formula & space group & method & energy above hull (E$_{hull}$) [meV atom⁻¹] & cohesive energy per atom [eV/atom] & ρ [g/cm³] & measured \\
\hline
BaY$_2$S$_4$ & Pnma, no. 62 & r2SCAN+rVV10 & 0.0 & 5.83 & 4.13 & density = 4.03 g/cm³ (CaFe2O4 type, X-ray density) \\